Simulation summary

At the r2SCAN level, GdGaF6 (space group No. 148) shows a rigidity modulus of 21 GPa and an E of 38 GPa.

At the r2SCAN level, NdMn2Ge2 (space group No. 139) shows a rigidity modulus of 56 GPa and an E of 137 GPa.

According to r2SCAN+U, NiGeO2 (space group No. 4) has a rigidity modulus of 26 GPa and an E of 68 GPa.

According to r2SCAN+rVV10, Rb2MgSnTe4 (space group No. 121) has a rigidity modulus of 13 GPa and an E of 31 GPa.

At the r2SCAN level, Y6Al2SiS14 (space group No. 143) shows a rigidity modulus of 33 GPa and an E of 85 GPa.

According to r2SCAN+rVV10, La2SnI8 (space group No. 12) has a rigidity modulus of 9 GPa and an E of 23 GPa.

According to r2SCAN+rVV10, CaNdBi (space group No. 139) has a rigidity modulus of 26 GPa and an E of 65 GPa.

At the r2SCAN level, ordered CdTe0.25Se0.75 (space group No. 121) shows a rigidity modulus of 15 GPa and an E of 41 GPa.

According to r2SCAN+rVV10, Pd2Cu5 (space group C2/c) has a rigidity modulus of 51 GPa and an E of 139 GPa.

At the r2SCAN level, Hf5Si3N (space group No. 193) shows a rigidity modulus of 121 GPa and an E of 295 GPa.

At the r2SCAN level, Y3Al4 (space group Immm) shows a rigidity modulus of 52 GPa and an E of 124 GPa.

According to r2SCAN+rVV10, Sc6CoSb2 (space group No. 189) has a rigidity modulus of 48 GPa and an E of 119 GPa.

At the r2SCAN+rVV10 level, La2PtGe (space group No. 11) shows a rigidity modulus of 28 GPa and an E of 74 GPa.

At the r2SCAN+rVV10 level, Na2Pb3I8 (space group C2/m) shows a rigidity modulus of 6 GPa and an E of 15 GPa.

According to r2SCAN+rVV10, AuHg4I2 (space group I4/mmm) has a rigidity modulus of 11 GPa and an E of 29 GPa.

According to r2SCAN, Ti4TaAl3 (space group No. 140) has a rigidity modulus of 61 GPa and an E of 158 GPa.

According to r2SCAN, ZrZnGa2 (space group No. 123) has a rigidity modulus of 72 GPa and an E of 178 GPa.

At the r2SCAN level, NdPt4Hg (space group F-43m) shows a rigidity modulus of 64 GPa and an E of 171 GPa.

According to r2SCAN, Mg3Pt3Zn2 (space group No. 71) has a rigidity modulus of 56 GPa and an E of 147 GPa.

According to r2SCAN, CuCd2AlTe4 (space group No. 121) has a rigidity modulus of 19 GPa and an E of 50 GPa.

At the r2SCAN level, HfNiIr2 (space group No. 123) shows a rigidity modulus of 139 GPa and an E of 355 GPa.

At the r2SCAN level, K3MnCrO8 (space group No. 160) shows a rigidity modulus of 16 GPa and an E of 41 GPa.

According to r2SCAN+rVV10, Rb4MgBr6 (space group No. 167) has a rigidity modulus of 10 GPa and an E of 25 GPa.

According to r2SCAN, Sc5Ni4Si6 (space group No. 71) has a rigidity modulus of 85 GPa and an E of 211 GPa.

At the r2SCAN level, Ni3CrTe4 (space group No. 215) shows a rigidity modulus of 21 GPa and an E of 54 GPa.

According to r2SCAN+rVV10, CuCdAlS3 (space group No. 8) has a rigidity modulus of 27 GPa and an E of 72 GPa.

At the r2SCAN level, Zr8C2N3 (space group No. 12) shows a rigidity modulus of 96 GPa and an E of 245 GPa.

According to r2SCAN, Sc6Ir7Ga16 (space group No. 225) has a rigidity modulus of 48 GPa and an E of 130 GPa.

According to r2SCAN+rVV10, PbHfS3 (space group Pnma) has a rigidity modulus of 25 GPa and an E of 61 GPa.

At the PBEsol level, Pd2In (space group No. 62) shows a rigidity modulus of 42 GPa and an E of 115 GPa.

According to r2SCAN, Hf4TlN2 (space group No. 63) has a rigidity modulus of 91 GPa and an E of 235 GPa.

At the r2SCAN level, Hf2Al4C5 (space group No. 166) shows a rigidity modulus of 144 GPa and an E of 348 GPa.